DFT-r2SCAN run on cubic hafnium nitride (Fm-3m), point defect Ar_i, stablest site, Ar sits on N site and the ousted N moves off-lattice, Ar surrounded by 4 N and 6 Hf atoms, host N shifted off lattice sites finished: nearest Ar–N separation = 2.30 Å, nearest Ar–Hf separation = 2.34 Å, off-center displacement of Ar from the vacancy at the nearest ideal N site = 0.60 Å